DFT results

compound & space group & system & method & remark & result \\
\hline
trigonal Sn5Ge5Si2 & P3m1 & aluminum atom occupying a germanium lattice site (site 1 of 5), on 1 of 15 sublattice sites & r2SCAN+D3(BJ)-ATM & doubtful & net magnetic moment of the simulation cell (spin only) 0.342 μ_B; maximum atom-resolved spin moment 0.013 μ_B \\
zircon scandium orthovanadate & - & lead atom occupying a scandium lattice site, doped with 12.5% lead & GGA-PBEsol & - & net magnetic moment of the simulation cell (spin only) 1 μ_B; maximum atom-resolved spin moment 0.202 μ_B \\
rhombohedral La2OSeF2 & R-3m & arsenic atom occupying a selenium lattice site, on 1 of 6 sublattice sites & GGA-PBEsol & - & net magnetic moment of the simulation cell (spin only) 1 μ_B; maximum atom-resolved spin moment 0.536 μ_B \\
rhombohedral Fr4ZnP2 & R-3m & neutral phosphorus on the zinc site, supercell size: 28 atoms & r²SCAN & doubtful: the moment doesn't fit the electron count, so bands are partly filled on this k-mesh & net magnetic moment of the simulation cell (spin only) 2.75 μ_B; maximum atom-resolved spin moment 0.486 μ_B \\
rhombohedral ZnSnF6 (zinc hexafluorostannate) & R-3 & indium atom occupying a tin lattice site, on 1 of 4 sublattice sites & BEEF-vdW & - & net magnetic moment of the simulation cell (spin only) 1 μ_B; maximum atom-resolved spin moment 0.083 μ_B \\
rhombohedral InAl6P4As3 & R3m & sulfur atom occupying a phosphorus lattice site (site 3 of 4), on 1 of 12 sublattice sites & SOGGA & doubtful & net magnetic moment of the simulation cell (spin only) 0.340 μ_B; maximum atom-resolved spin moment 0.013 μ_B \\
CdGa2O4 & P-42m & Zn substituting for Ga, 1 in 8 & GGA-PBEsol & - & net magnetic moment of the simulation cell (spin only) 1 μ_B; maximum atom-resolved spin moment 0.129 μ_B \\
cubic Mn3Pt & Pm-3m & cobalt atom occupying a manganese lattice site, on 1 of 24 sublattice sites & GGA-PBEsol & doubtful: the cells may be in different spin or electronic states, so their differences needn't come from the stated change & net magnetic moment of the simulation cell (spin only) 13.17 μ_B \\